Calculated properties

Hf4 N5 Sc1 (I4/m) / r2SCAN / adsorption energy of NH by r2SCAN: -0.32 eV